DFT results

r2SCAN0 gives As1 Be1 K2 P1 Rb2 (space group R3m, #160) (uniaxial [11-20] strain of -3%) a computed minimum vertical band gap of 2.437 eV.